DFT results

With r2SCAN meta-GGA, we obtain for Hf atom migration along the coincidence-matched Cu(111)/TiN(111) heterointerface with Ti-terminated TiN (4:3 coincidence cell, rotation angle 30°, TiN strained by -2.4% and -2.4%) (remark: this method missed its lab check; an idealized interface) a relative energy of substitutional Hf, referenced to the most stable Hf state there of 0.00 eV, an excess energy of the Hf_Cu–V_Cu defect complex over the most favorable Hf state there of 0.41 eV and an excess energy of interstitial or interstitialcy Hf over the most favorable Hf state there of 0.59 eV.
Calculations on Hf diffusion along the coincidence interface of Cu(111) with bcc Ta(110) (matched at 14:10 surface cells, rotated by 10.2°, Ta strained by 3.1% and -2.7%) with r2SCAN meta-GGA (remark: this method missed its lab check; an idealized interface) yield a relative energy of substitutional Hf, referenced to the most stable Hf state there of 0.05 eV and an excess energy of the Hf_Cu–V_Cu defect complex over the most favorable Hf state there of 0.00 eV.